Computed values

PBE0-D3(BJ)/SMD//B3LYP-D4 gives aqueous Si-O scission with HF2⁻ as the etching species (SiF3-OSiH3 cluster for SiO2) (3 additional explicit water molecules, 1 M etchant, associative mechanism) (remark: this method missed its lab check) a free energy of the product complex with respect to the isolated reactants at 25 °C of -31.3 kJ mol⁻¹.
r2SCAN-D4/SMD//B3LYP-D4 gives the aqueous cleavage of the Si-O bond of Si(OH)3-OZr(OH)3 (a cluster model of a silicate of Zr) by HF2⁻ (3 further explicit waters, etchant at 1 mol/L, associative path) (remark: this method missed its lab check; includes the metal's uptake of water; the metal may hold too few waters; forms with a further bridge, which can be much lower, were left out) a free energy of the product complex with respect to the isolated reactants at 25 °C of -48.6 kJ mol⁻¹.
ωB97M-V/SMD//B3LYP-D4 predicts that the Si-N cleavage reaction in silicon nitride wet etching by aqueous H2F3⁻ (model cluster Si(NH2)2F-NHSiH3) (3 additional explicit water molecules, 1 M etchant, associative mechanism) (remark: this method missed its lab check) has a free energy of the product complex with respect to the isolated reactants at 25 °C of -78.2 kJ mol⁻¹.
r2SCAN-D4/SMD//B3LYP-D4 gives the aqueous cleavage of the Si-Si bond of Si(OH)3-SiH3 (a cluster model of silicon) by F⁻ with NH4⁺ (3 further explicit waters, etchant at 1 mol/L, its parts already together, associative path) (remark: this method missed its lab check) a free energy of the product complex with respect to the isolated reactants at 25 °C of -90.9 kJ mol⁻¹.
ωB97M-V/SMD//B3LYP-D4 gives the aqueous cleavage of the Si-O bond of Si(OH)F2-OSi(OH)3 (a cluster model of SiO2) by HF with H3O⁺ (3 further explicit waters, etchant at 1 mol/L, its parts already together, associative path) (remark: this method missed its lab check) a free energy of the product complex with respect to the isolated reactants at 25 °C of 24.8 kJ mol⁻¹.
ωB97M-V/SMD//B3LYP-D4 gives the Si–Si bond-breaking reaction in H2O solution between the HF2⁻ anion and an edge Si(OH)F-Si unit of the H-saturated Si10 cage representing a silicon (100) facet (3 additional explicit water molecules, 1 M etchant, associative mechanism) (remark: this method missed its lab check) a free energy of the product complex with respect to the isolated reactants at 25 °C of -113.6 kJ mol⁻¹.
PBE0-D3(BJ)/SMD//B3LYP-D4 predicts that the aqueous cleavage of the Ge-Ge bond of Ge(OH)3-GeH3 (a cluster model of germanium) by OH⁻ (3 further explicit waters, etchant at 1 mol/L, associative path) (remark: this method missed its lab check) has a free energy of the product complex with respect to the isolated reactants at 25 °C of 7.6 kJ mol⁻¹.
PBE0-D3(BJ)/SMD//B3LYP-D4 predicts that the aqueous cleavage of the Si-Si bond of SiH3-SiH3 (a cluster model of silicon) by water (helped by NH3) (3 additional explicit water molecules, 1 M etchant, associative mechanism) (remark: this method missed its lab check) has a free energy of the product complex with respect to the isolated reactants at 25 °C of -38.8 kJ mol⁻¹.
ωB97M-V/C-PCM//B3LYP-D4 predicts that Si–O bond cleavage in Si(OH)3-OAl(OH)2(H2O) (aluminum silicate cluster model) by HF with H3O⁺ in aqueous solution (3 more waters included explicitly, 1 mol dm⁻³ etchant with its components already associated, proceeds associatively) (remark: this method missed its lab check; includes the metal's uptake of water; the metal may hold too few waters; forms with a further bridge, which can be much lower, were left out) has a free energy of the product complex with respect to the isolated reactants at 25 °C of -36.5 kJ mol⁻¹.
ωB97M-V/SMD//B3LYP-D4 predicts that the aqueous cleavage of the Ga-P bond of GaCl2(H2O)-PH2 (a cluster model of GaP) by H3PO4 (3 further explicit waters, etchant at 1 mol/L, a path on which the metal first binds the new group) (remark: this method missed its lab check; includes the metal's uptake of water; the metal may hold too few waters) has a free energy of the product complex with respect to the isolated reactants at 25 °C of -18.1 kJ mol⁻¹.
LC-ωPBE-D3(BJ)/SMD//B3LYP-D4 predicts that the cleavage of the Si–Si bond in the Si cluster model Si(OH)3-SiH3 by aqueous OH⁻ (2 additional explicit water molecules, 1 M etchant, associative mechanism) (remark: this method missed its lab check) has a free energy of the product complex with respect to the isolated reactants at 25 °C of -111.4 kJ mol⁻¹.
r2SCAN-D4/SMD//B3LYP-D4 gives the Si-Si dimer bond cleavage step of silicon etching by aqueous OH⁻ (modeled at SiF-Si in a cage of nine Si atoms cut from Si(100) and capped with H) (3 additional explicit water molecules, 1 M etchant, associative mechanism) (remark: this method missed its lab check) a free energy of the product complex with respect to the isolated reactants at 25 °C of -108.5 kJ mol⁻¹.